First-principles data

Crystal & Space group & Functional & Remark & Result \\
\hline
orthorhombic ThSbS & #62 & DFT-r2SCAN & - & volume 26 Å3/atom \\
orthorhombic BaAl$_4$Te$_7$ & #31 & HSE06 with spin-orbit coupling & - & calculated bandgap 2.0 eV \\
orthorhombic NaMnSiO$_4$ & #62 & r2SCAN+U+rVV10 & - & calculated density 3.83 g/cm3; energy relative to competing phases 28 meV atom⁻¹ \\
hexagonal KTlSeO$_3$ & #173 & DFT-HSE06 & - & calculated bandgap 3.3 eV \\
GeP3 & R-3m & DFT-PBE & - & calculated density 3.75 g/cm3; energy relative to competing phases 4 meV atom⁻¹; cohesive energy per atom 3.55 eV/atom; total DOS at the Fermi energy 0.22 per eV per atom \\
tetragonal Li$_2$PbGeS$_4$ & #121 & DFT-HSE06 & - & calculated lowest direct bandgap 3.09 eV \\
Ba5Al16S29 & P1 & HSEsol & - & calculated bandgap 3.2 eV \\
HoBi2O4Br & P4/mmm & DFT-PBE & 4f moments left out & net magnetic moment μ 0.0 Bohr magnetons per atom \\